Task: estimate the HSE06 result for BiCs2F6Li (Fm-3m, No. 225).
Answer: calculated band gap 6.3 eV